Computed values

[r²SCAN+rVV10] SiF₄ on a Si(100)-(2×1) slab whose dimer atoms each carry one H, adsorbed without dissociation, 0.85/nm²: d_min(Si_ads···H_surf), nonbonded = 2.99 Å, largest change in silicon-fluorine bond length on adsorption = 0.005 Å